When Be2MgZn5S8 (No. 38) is calculated with SOGGA11, the energy of mixing from BeZn3S4 and BeMg3S4 in the I-42m structure is 0.626 meV/atom.